crystal  symmetry  system  functional  remark  result
Co$_2$Ga$_2$Ge  P$\bar{3}$m1  -  AM05  -  N(E) within ~0.2 eV of E$_F$ 0.655 states/eV per atom
Fe$_7$Pt  I4/mmm  -  DFT-LDA  -  N(E) within ~0.2 eV of E$_F$ 1.103 states/eV per atom; spin polarisation of the electronic states near the Fermi level 4.26 %; maximum spin magnetic moment on a single atom 2.385 μ_B; MAE per atom (> 0 for easy axis) 0.061 meV atom⁻¹; MAE per unit volume (positive for easy-axis anisotropy) 0.866 MJ/m³; orbital magnetic moment of the most magnetic element 0.040 μ_B
TiRu$_4$NiAl$_2$  R$\bar{3}$m  -  OFR2  -  N(E) within ~0.2 eV of E$_F$ 0.642 states/eV per atom
YRh$_2$P$_2$  P4/nmm  +2% axial strain along [001] at fixed cross-section  DFT (PBEsol)  -  N(E) within ~0.2 eV of E$_F$ 0.488 states/eV per atom; strain energy 4.737 meV atom⁻¹; uniaxial normal stress (compression negative) 5.085 GPa
WPd$_2$Se$_6$  C2/m  -  optB88-vdW  -  N(E) within ~0.2 eV of E$_F$ 0.665 states/eV per atom
LaZnSi$_2$  P2$_1$/m  +1.5% axial strain along [100] at fixed cross-section  r2SCAN meta-GGA  -  N(E) within ~0.2 eV of E$_F$ 0.330 states/eV per atom; strain energy 1.401 meV atom⁻¹; uniaxial normal stress (compression negative) 1.613 GPa
MgPt$_4$Ag  F$\bar{4}$3m  -  HISS  doubtful  N(E) within ~0.2 eV of E$_F$ 0.341 states/eV per atom
MnNi$_3$Pd  I4mm  -  HSE06 hybrid DFT  -  N(E) within ~0.2 eV of E$_F$ 0.253 states/eV per atom; spin polarisation of the electronic states near the Fermi level -18.34 %; maximum spin magnetic moment on a single atom 3.896 μ_B
CaYCu$_2$Sn$_2$  P$\bar{3}$m1  -  r2SCAN meta-GGA  -  N(E) within ~0.2 eV of E$_F$ 0.453 states/eV per atom
SnNi$_3$  I4/mmm  -  r2SCAN meta-GGA  -  N(E) within ~0.2 eV of E$_F$ 0.897 states/eV per atom
Pb$_2$Sn$_2$HgTe$_5$  P1  -  vdW-DF3-opt1  -  N(E) within ~0.2 eV of E$_F$ 0.268 states/eV per atom
Au4CuBi4  I-42m  at 4 GPa  DFT (PBEsol)  -  N(E) within ~0.2 eV of E$_F$ 0.448 states/eV per atom